Task: estimate the harmonic transition-state theory on optB88-vdW//rev-vdW-DF2 result for the conversion of adsorbed N2H4 and adsorbed bromine into adsorbed NH2NH and adsorbed HBr on Mo(321) (remark: the same calculation in rev-vdW-DF2 missed its lab check on barriers; a lower path, on which other bonds change too, may exist).
Answer: 200 °C forward rate constant per site at unit coverages, log10(k/s⁻¹) -6.5, 300 °C forward rate constant per site at unit coverages, log10(k/s⁻¹) -3.1, 400 °C forward rate constant per site at unit coverages, log10(k/s⁻¹) -0.7 and log10 of the reverse rate coefficient in s⁻¹ per surface site at 300 °C, for unit coverages of the reacting species 9.9

Q: What does HSE06 hybrid DFT give for W_Hf in monoclinic hafnia (P21/c) (spin magnetic moments of 2 and 3 μB in charge states 0 and -1, respectively) (remark: the host also self-traps holes; from an extrapolated curve; such barriers missed their lab check, and real ones can be far lower)?
A: The Marcus barrier for hole capture in charge state -1 is 2.23 eV.

Q: What does transition-state theory on optB88-vdW//r²SCAN+rVV10 give for the reaction O-H* + Ru(tmm)(CO)3 → O-Ru(CO)3(tmm·H)* (Ru(tmm)(CO)3 = tricarbonyl(trimethylenemethane)ruthenium) at a full inhibitor layer of (dimethylamino)trimethylsilane (bound by SiMe3(NMe2) + H* → SiC3H9* + C2H7N; 2.7 per nm²), less one molecule per cell, on amorphous MoO3 surface bearing 4.1 OH groups per square nanometer, a model of the native oxide on Mo metal (1.46 nm² supercell, gas pressure 10 Pa) (remark: not checked against measurements; a structure isn't fully relaxed; from a constrained structure, not a true saddle; one patch of a glass that a learned potential made; the product can fall back, so it assumes a further step that takes 1 s; with estimated vibrations)?
A: The log10 of the net rate per site in s⁻¹ at 150 °C, ignoring competing reactions is -0.2, the log10 of the net rate per site in s⁻¹ at 250 °C, ignoring competing reactions is -2.7 and the log10 of the net rate per site in s⁻¹ at 350 °C, ignoring competing reactions is -4.4.

Q: What does r²SCAN molecular dynamics give for the recoil ejection of SiH from the surface of α-cristobalite SiO2(101) with 4.9 Si-H per nm² (kick along the outward normal to the group SiH as a whole, which has 3 Si-O bonds to the surface and whose Si lies 1.35 Å below the highest atom, 1.63 nm² cell at 0 K) (remark: not checked against measurements)?
A: The outward E_kin of SiH after escape (estimate for 23.13 eV recoil) is 0.98 eV.

Q: What does r2SCAN meta-GGA give for the (V_O + V_Y) complex in bixbyite yttria (charge state -1, at the Y site coordinated by 6 O at 2.25–2.33 Å)?
A: The Bader charge of one O atom 3.5 Å from the defect center is -1.48 e, the average Bader charge of 2 O atoms 3.7 Å from the defect center (lower-valued of 2 types at that distance) is -1.49 e, the net Bader charge of one oxygen atom located 3.7 Å from the center of the defect, for the higher-valued of 2 kinds of site there is -1.43 e, the Bader charge of one Y atom 3.7 Å from the defect center is 2.21 e, the Bader charge of one Y atom 3.8 Å from the defect center is 2.20 e and the Bader charge of one Y atom 4.2 Å from the defect center is 2.20 e.

Task: estimate the harmonic transition-state theory on rev-vdW-DF2 result for SiBrI2* → SiI2* + Br* on the Si-terminated tetragonal WSi2(112) surface (remark: this method missed its lab check on barriers; a pose with a barely broken bond is lower; the saddle has no imaginary mode on a rigid slab).
Answer: log10 of the reverse rate coefficient in s⁻¹ per surface site at 300 °C, for unit coverages of the reacting species 7.2

Q: What does transition-state theory on HSE06-D3(BJ)//r²SCAN+rVV10 (no better than guessing on published processes) give for the initial uptake of RuO4 with no inhibitor on amorphous Si3N4 bearing 4.3 NH2 and 4.3 NH nm⁻² compared with amorphous SiO2 bearing 4.1 OH nm⁻² (precursor pressure of 10 Pa) (remark: r2SCAN+rVV10 missed its lab check on sticking probabilities; first steps on ideal surfaces, not a film's selectivity; one patch of a glass that a learned potential made; the limits are for a further step that takes 1 s or no time; the slab has a lower form; this approach missed its lab check on selectivity)?
A: The lower limit of log10(uptake rate on Si3N4 / uptake rate on SiO2) at 150 °C is 1.1, the lower limit of log10(uptake rate on Si3N4 / uptake rate on SiO2) at 250 °C is 0.9, the lower limit of log10(uptake rate on Si3N4 / uptake rate on SiO2) at 350 °C is 0.8, the upper limit of the common logarithm of the ratio of the uptake rate on Si3N4 to that on SiO2 at 150 °C is 12.8, the upper limit of the common logarithm of the ratio of the uptake rate on Si3N4 to that on SiO2 at 250 °C is 12.6 and the upper limit of the common logarithm of the ratio of the uptake rate on Si3N4 to that on SiO2 at 350 °C is 12.6.

Task: estimate the r²SCAN+rVV10 result for La-doped rocksalt Al0.67Sc0.33N with 8.33% of the cation sites substituted (zero external stress, random alloy modelled by one Al28Sc16La4N48 SQS).
Answer: ECN of Al 4.9, mean bond length at Al sites 2.022 angstrom, ECN of Sc 5.3, mean bond length at Sc sites 2.184 angstrom, ECN of La 5.5 and mean bond length at La sites 2.421 angstrom

Task: estimate the r²SCAN-D4/SMD//B3LYP-D4 result for the aqueous cleavage of the Si-N bond of Si(NH2)2(OH)-NHSiH3 (a cluster model of silicon nitride) by H2O2 (keeping its O-O bond) (3 further explicit waters, etchant at 1 mol/L, associative path) (remark: this method missed its lab check).
Answer: Gibbs free energy change at 25 °C on going from the separated reactants to transition state 4 (breaking of the Si-N bond) 24.1 kJ mol⁻¹ and product-complex free energy at 25 °C, referenced to the free reactants -47.2 kJ mol⁻¹

Task: estimate the r2SCAN meta-GGA result for B-doped layered hexagonal GaN (4.17% of cation sites, layers held flat) (film constrained in plane to the (0001) net of the wurtzite phase, equibiaxial strain -3%, alloy modeled by one Ga46B2N48 SQS) (remark: not checked against measurements).
Answer: cell parameter a 3.063 angstrom and unit-cell dimension along the c axis 6.021 angstrom

Q: What does PBE0-D3(BJ)/SMD//B3LYP-D4 with no outer waters give for the aqueous conversion of [Zn(H3SiO4)(OH)(H2O)4] (octahedral, singlet, ligand bound by 1 O, protonated at O ×3) to [Zn(H3SiO4)(OH)(H2O)3] (trigonal bipyramidal, singlet, ligand bound by 1 O, protonated at O ×3) (balanced by liquid water; ligand, in any protonation state: silicate) (remark: not checked against measurements)?
A: The standard Gibbs energy change (ΔG°, 25 °C) is -4.5 kJ mol⁻¹.

Task: estimate the r²SCAN ΔSCF result for a Zn atom (neighbours O at 1.87, 1.95, 2.02 and 2.13 Å; nearest metal Ga at 2.71 Å) in amorphous InGaZnO4 quenched at 3 K/ps (quenched structure 2, no defects) (remark: not checked against measurements; a learned potential made the glass).
Answer: XPS chemical shift ΔE_b of the Zn 2p level relative to its mean in the defect-free film 0.38 eV

Task: estimate the DD-PBE0 on HSE06 geometries result for Zr_i in monoclinic zirconium dioxide (P21/c) (charge +1, spin 1/2, about C1 symmetry, nucleus: O with 4 Zr at 2.13 to 2.26 Å, 4.7 Å from the atom with the most spin).
Answer: ¹⁷O Fermi contact term -5.33 MHz, b(¹⁷O) in A∥ = a + 2b -2.26 MHz, ¹⁷O quadrupolar coupling constant C_Q -0.61 MHz and N↑ − N↓ in the atom's Voronoi cell 0.017 electrons

Task: estimate the RPBE ΔSCF on r²SCAN+rVV10 geometries result for an N atom (in H5N2, which has no bond to the surface; bonded to 2 H and N; donating an H bond to O) of reacted N2H4 (turned into H5N2 (with H from the slab, with no bond to the surface)) on fully oxygen-covered TiN(111), with the O adatoms extending the N sublattice and a third of them carrying H (adsorption density 1.08 nm⁻²) (remark: its lab check passed, but had no case like this; an idealized termination; other products may be lower; the hole is probably overscreened in this small cell; a charge-transfer final state, so the main line may lie higher).
Answer: BE(N 1s) relative to the Fermi edge with single-line experimental calibration 401.31 eV and E_B(N 1s) − E_B(substrate N 1s) 4.09 eV

Q: What does ωB97M-V/SMD//B3LYP-D4 give for the aqueous cleavage of the Si-Ge bond of Si(GeH3)3-GeH3 (a cluster model of SiGe) by HF (3 further explicit waters, etchant at 1 mol/L, associative path) (remark: this method missed its lab check; no saddle was found, so a constrained structure stands in for it)?
A: The Gibbs free energy of TS2 (Si–Ge bond cleavage) relative to the separated reactants at 25 °C is 123.2 kJ mol⁻¹.

Task: estimate the PBEsol ΔSCF on r²SCAN+rVV10 geometries result for a surface Ru atom (bonded to H and 9 Ru, and to Se of the adsorbate; 0.1 Å above the adsorbate-free surface's top heavy atom; one of 2 alike) beside reacted H2Se (split into Se (on Ru) and 2 × H (on Ru)) on bare Ru(0001) surface (adsorption density 0.99 nm⁻²) (remark: its lab check passed, but had no case like this; other products may be lower).
Answer: BE(Ru 3d5/2) relative to the Fermi edge with single-line experimental calibration 279.77 eV and E_B(Ru 3d5/2) − E_B(substrate Ru 3d5/2) -0.23 eV

Q: What does ωB97X-D3(BJ) give for gaseous ZnMe(NHMe) (name: methyl(methylamido)zinc)?
A: The net Hirshfeld charge on the Zn atom is 0.51 e, the Hirshfeld charge of the methyl ligand is -0.23 e and the Hirshfeld charge on the methylamido ligand is -0.29 e.

Task: estimate the HSE06 on r²SCAN geometries result for an O atom (neighbours Ga at 1.83 Å (which has 4 O), Ga at 1.92 Å (5 O), Ga at 1.99 Å (3 O); 3.23 Å from the defect) at an O vacancy (charge 0; the missing O was bonded to 3 Ga; nearest metals Ga at 1.6 Å, Ga at 1.6 Å, Ga at 3.0 Å, Ga at 3.1 Å and Ga at 3.8 Å) in non-crystalline Ga2O3 (remark: such values missed their lab check; a learned potential made the glass).
Answer: ¹⁷O quadrupole coupling constant (C_Q) 6.66 MHz and electric-field-gradient (EFG) asymmetry η 0.11

Task: estimate the binary-encounter-Bethe (BEB) theory on Hartree-Fock orbitals with an ωB97M-V threshold result for gaseous Ir(NMe2) (name: (dimethylamido)iridium) (remark: not checked against measurements; Hartree-Fock's electronic state may differ from DFT's).
Answer: ionization rate constant K_iz for Maxwellian electrons at T_e = 2 eV 8.3e-16 m³/s, ionization rate constant K_iz for Maxwellian electrons at T_e = 3 eV 4.9e-15 m³/s, ionization rate constant K_iz for Maxwellian electrons at T_e = 5 eV 2.5e-14 m³/s and ionization rate constant K_iz for Maxwellian electrons at T_e = 10 eV 1.1e-13 m³/s

Task: estimate the rev-vdW-DF2 result for CH3 adsorbed on (111)-oriented, Al/Sc-terminated Al3Sc after prior adsorption of 9.5 C atoms per nm² (simulation cell of 1.16 nm² in the surface plane) (remark: the surface itself rearranges; the layer rearranges into a lower form than its reference; an adsorbed state may be short-lived; may include a further rebuilding of the surface).
Answer: q_Bader(ads) -0.78 e, work function shift upon adsorption -0.24 eV and top harmonic vibrational frequency of the adsorbed species 2936 cm⁻¹

Task: estimate the r²SCAN on HSE06 geometries result for a vacancy of Ti in rutile TiO2 (P42/mnm) (charge -1, spin 1/2, about C1 symmetry, nucleus: Ti with 6 O at 1.80 to 2.37 Å, 3.23 Å from the atom with the most spin) (remark: this charge is never the stable one; the state is in doubt; in a test radical the isotropic part was over 25% off the all-electron value).
Answer: A_iso(⁴⁷Ti) 0.68 MHz and dipolar hyperfine constant T for ⁴⁷Ti (A∥ = a_iso + 2T) -0.37 MHz

Task: estimate the HSE06 hybrid DFT result for an O atom (bonded to 1 H at 0.97 Å and 2 Hf at 2.08 to 2.10 Å; bonded to the added H; 1.6 Å into the amorphous HfO2 from the SiO2/HfO2 interface nearest the channel's lower face) at interstitial H (charge +1; 1.0 Å into the amorphous HfO2 from the SiO2/HfO2 interface nearest the channel's lower face) in a stack of HfO2/SiO2/Si(110) (remark: one small model of the interface).
Answer: net charge on O from ground-state IAO population analysis -0.74 e

Task: estimate the r²SCAN molecular dynamics result for a recoiling N atom in Si3N4 (β-Si3N4 structure, off the threefold axes, bonded to 3 Si, 182-atom cell at 0 K, kicked along [0.1 -0.05 -0.05 1], 38° from pointing at a bonded neighbour, on a line that passes 1.1 Å from the Si atom 1.4 Å ahead) (remark: not checked against measurements; from the kinematics of one head-on collision with a free atom).
Answer: threshold H ion energy for any lasting displacement damage 78.6 eV, threshold He ion energy for any lasting displacement damage 28.5 eV, threshold B ion energy for any lasting displacement damage 20.0 eV, threshold F ion energy for any lasting displacement damage 20.2 eV, threshold Ar ion energy for any lasting displacement damage 25.6 eV and threshold As ion energy for any lasting displacement damage 37.1 eV

Q: What does rev-vdW-DF2 give for MoOBr4(ads) on hex. MoSi2(10-11) (Si-term.) (remark: the surface itself rearranges)?
A: The change in zero-point vibrational energy (ZPVE) upon adsorption is 0.02 eV, the q_Bader(ads) is -2.38 e, the work-function difference between the surface with and without the adsorbate, one adsorbate per 1.07 nm² is 0.45 eV and the top harmonic vibrational frequency of the adsorbed species is 569 cm⁻¹.